When AlZr₃GeSiSe₃ [Pmn2₁] is calculated with r2SCAN, the mean surface energy of the equilibrium shape is 0.60 J/m², the share of the equilibrium shape on its main form of face is 68 %, the flatness of the equilibrium shape is 4.43, the elongation of the equilibrium shape is 1.02, the sphericity of the equilibrium shape is 0.65 and the formation energy of a 5 nm particle is -1.017 eV per atom.
When Ca₂Sn₂OsO₄(SO₄)₅ [P1] is calculated with r2SCANh (remark: the magnetic order is undecided), the magnetic moment is 0.1 μB/atom.
When Sc3Hf2B4N3 [R-3m] is calculated with r2SCAN, the magnetic moment is 0.0 μB/atom.
When V₈GeSi₉As₆ [Cm] is calculated with r2SCAN, the volume is 14 Å³/atom.
We ran r2SCAN on a Ba₂ThO₄(111) slab [Pbam] and found that its surface energy is 0.8 J/m2.
We ran r2SCAN on NaAg3Ru4O12 [R-3m] and found that its magnetic moment is 0.0 μB/atom.
We ran r2SCAN, against HSE06's band edges on Ni on Cu's site in Li3CuS2 [I-42d] and found that its defect's donor level, below the conduction-band bottom is 2.38 eV, its defect's acceptor level, above the valence-band top is 2.39 eV, its defect's deepest level, from the nearer band edge is 0.96 eV, its peak energy of the acceptor's emission is 2.09 eV and its defect's classical barrier to capture is 3.78 eV.
We ran r2SCAN on TiTa₃Re₄ [R3̄m] and found that its magnetic moment is 0.0 μB/atom.
When the (100) surface of SrMgCdP2 [P21/c] is calculated with PBEsol, the surface energy is 0.7 J/m2.
When CoNi₂OsIr₂Pt₄ [P4mm] is calculated with r2SCAN (remark: the magnetic order is undecided), the largest atomic moment is 2.22 μB, the magnetisation is 0.00 T, the size of the spin polarisation at Fermi level is 0.00 % and the lead of parallel spins over the best other order is -2 meV per magnetic atom.
When KCu₂NbS₄ [Ama2] is calculated with r2SCAN, the density is 3.41 g/cm³, the energy above competing phases is -8 meV/atom and the cohesive energy is 4.35 eV/atom.
When CdZnGe₂N₄ [I4̄] is calculated with HSE06, the calculated least direct gap is 2.48 eV.